According to HSE06, the Re<sub>Cu</sub> defect in chalcopyrite CuGaSe<sub>2</sub> (1 in 8) has a theoretical widest gap in the density of states around E<sub>F</sub> of 0.731 eV and a theoretical electronic gap between occupied and empty levels of 0.093 eV. When undoped CuGaSe2 (chalcopyrite, I-42d) is measured, the band gap is 1.7 eV (direct).